Simulation summary

| formula | symmetry | theory | result |
|---|---|---|---|
| InBiV2O8 | No. 119 | PET-MAD-S 1.6 (machine-learned potential) | highest zone-centre vibration of the computed cell 906.0 cm⁻¹ |
| BaPd2P2 | No. 139 | MACE-MPA-0 (machine-learned potential) | formation energy -0.77 eV/atom |